Calculated properties

r2SCAN predicts that ErFe₃N₄ (space group P4/mmm) has a calculated density of 6.92 g cm⁻³, an energy relative to competing phases of 170 meV atom⁻¹ and a DOS at the Fermi level of 0.12 per eV per atom.
r2SCAN predicts that ZrAu2Al2 (space group Pbcm) has a calculated density of 10.21 g cm⁻³, an energy relative to competing phases of 19 meV atom⁻¹, an E_coh of 4.52 eV/atom and a DOS at the Fermi level of 0.48 per eV per atom.
r2SCAN+rVV10 gives La2SbO5 (space group P-1) a calculated density of 6.40 g cm⁻³, an energy relative to competing phases of 51 meV atom⁻¹ and an E_coh of 6.19 eV/atom.
r2SCAN gives MnCo₃Ni₄Ge₄ (space group Pnnm) a calculated density of 8.88 g cm⁻³, an energy relative to competing phases of 122 meV atom⁻¹, an E_coh of 4.42 eV/atom and a DOS at the Fermi level of 0.46 per eV per atom.
Measurements on CuO (tenorite, C2/c) find a density of 6.5 g/cm³. r2SCAN+U gives CuO (space group Pbcm) a calculated density of 6.52 g cm⁻³ and an energy relative to competing phases of 29 meV atom⁻¹.
r2SCAN+rVV10 gives Bi₂Fe₃O₇ (space group P2₁) a calculated density of 7.12 g cm⁻³ and an E_coh of 4.76 eV/atom.
r2SCAN+rVV10 predicts that InGeSb (space group I4/mmm) has a calculated density of 6.32 g cm⁻³, an energy relative to competing phases of 320 meV atom⁻¹, an E_coh of 2.98 eV/atom and a DOS at the Fermi level of 0.48 per eV per atom.
r2SCAN predicts that KTmAgO2 (space group P3) has a calculated density of 7.12 g cm⁻³, an energy relative to competing phases of 64 meV atom⁻¹ and a DOS at the Fermi level of 0.06 per eV per atom.
r2SCAN gives Ti₂MoCrB₈ (space group R3m) a calculated density of 5.37 g cm⁻³, an energy relative to competing phases of 21 meV atom⁻¹, an E_coh of 6.40 eV/atom and a DOS at the Fermi level of 0.30 per eV per atom.
PBEsol gives AcCoNi₄ (space group P-6m2) a calculated density of 10.15 g cm⁻³, an energy relative to competing phases of 54 meV atom⁻¹ and a DOS at the Fermi level of 1.07 per eV per atom.
r2SCAN gives RuWO₄ (space group P2₁) a calculated density of 8.91 g cm⁻³, an energy relative to competing phases of 62 meV atom⁻¹, an E_coh of 6.05 eV/atom and a DOS at the Fermi level of 0.14 per eV per atom.
r2SCAN gives Sr5O4 (space group P-3m1) a calculated density of 4.56 g cm⁻³, an energy relative to competing phases of 42 meV atom⁻¹, an E_coh of 4.86 eV/atom and a DOS at the Fermi level of 0.11 per eV per atom.
r2SCAN+U predicts that IrVO₃ (space group P2₁) has a calculated density of 9.04 g cm⁻³, an energy relative to competing phases of 100 meV atom⁻¹ and a DOS at the Fermi level of 0.25 per eV per atom.
r2SCAN+U+rVV10 predicts that TiSbCO5 (space group C2/m) has a calculated density of 3.53 g cm⁻³ and an energy relative to competing phases of 84 meV atom⁻¹.
r2SCAN gives ScRu₃Au (space group Pbcm) a calculated density of 11.63 g cm⁻³, an energy relative to competing phases of 161 meV atom⁻¹, an E_coh of 5.50 eV/atom and a DOS at the Fermi level of 0.81 per eV per atom.
r2SCAN gives Ba₃SnO (space group Cmcm) a calculated density of 5.45 g cm⁻³, an energy relative to competing phases of 199 meV atom⁻¹, an E_coh of 3.87 eV/atom and a DOS at the Fermi level of 0.23 per eV per atom.
r2SCAN+rVV10 predicts that Ag₂₂Cd₁₄Zn₈S₉ (space group P-4m2) has a calculated density of 7.87 g cm⁻³, an energy relative to competing phases of 38 meV atom⁻¹, an E_coh of 2.77 eV/atom and a DOS at the Fermi level of 0.18 per eV per atom.
r2SCAN predicts that TiVN₂ (space group P6₃/mmc) has a calculated density of 5.71 g cm⁻³, an E_coh of 6.33 eV/atom and a DOS at the Fermi level of 0.394 per eV per atom.
r2SCAN+U predicts that NiFeHfO5 (space group Cc) has a calculated density of 7.00 g cm⁻³ and an energy relative to competing phases of 163 meV atom⁻¹.
r2SCAN predicts that GeSi₂N₄ (space group P-3m1) has a calculated density of 4.30 g cm⁻³, an energy relative to competing phases of 119 meV atom⁻¹ and an E_coh of 5.41 eV/atom.
r2SCAN+U+rVV10 predicts that NiGeF₇ (space group I4/m) has a calculated density of 4.29 g cm⁻³ and a DOS at the Fermi level of 0.034 per eV per atom.
r2SCAN+rVV10 gives Ba₃Zr₂S₇ (space group P4₂/mnm) a calculated density of 4.26 g cm⁻³, an energy relative to competing phases of -1 meV atom⁻¹ and an E_coh of 5.56 eV/atom.
r2SCAN+U predicts that Ba(VO)2(AsO4)2 (space group Cc) has a calculated density of 4.64 g cm⁻³ and an energy relative to competing phases of 5 meV atom⁻¹.
r2SCAN gives YScO2(O2) (space group P2/m) a calculated density of 4.67 g cm⁻³, an energy relative to competing phases of 66 meV atom⁻¹ and an E_coh of 6.41 eV/atom.
In the lab, CaSO4 (CaSO4 II (anhydrite), Cmcm) shows a density of 2.96 g/cm³. In the lab, CaSO4 (Cmcm) shows a cohesive energy of 2887.8 kJ/mol (298.15 K, enthalpy of atomisation at 298 K). r2SCAN predicts that CaSO4 (space group P213) has a calculated density of 2.34 g cm⁻³ and an E_coh of 5.00 eV/atom.
r2SCAN+rVV10 gives AuBi2S (space group P4/mmm) (no spin) a calculated density of 10.84 g cm⁻³, an E_coh of 3.08 eV/atom and a DOS at the Fermi level of 0.584 per eV per atom.
r2SCAN+U+rVV10 gives Zn₂MnSnO₆ (space group C2) a calculated density of 5.94 g cm⁻³ and an energy relative to competing phases of 60 meV atom⁻¹.
r2SCAN+U gives MgNiCo3O8 (space group R-3m) a calculated density of 4.72 g cm⁻³ and an energy relative to competing phases of 107 meV atom⁻¹.
r2SCAN+rVV10 predicts that Au₂SbO₃ (space group Pnn2) has a calculated density of 10.24 g cm⁻³, an energy relative to competing phases of 309 meV atom⁻¹ and an E_coh of 3.75 eV/atom.
r2SCAN predicts that LiMnPtSn (space group F-43m) has a calculated density of 9.79 g cm⁻³, an energy relative to competing phases of -42 meV atom⁻¹, an E_coh of 4.06 eV/atom and a DOS at the Fermi level of 0.24 per eV per atom.
r2SCAN+rVV10 predicts that LaHfSbO₆ (space group R-3m) has a calculated density of 6.96 g cm⁻³, an energy relative to competing phases of 85 meV atom⁻¹ and an E_coh of 6.38 eV/atom.
r2SCAN gives Co₂MnO₅(OH) (space group Cm) a calculated density of 5.41 g cm⁻³, an energy relative to competing phases of 10 meV atom⁻¹ and an E_coh of 4.63 eV/atom.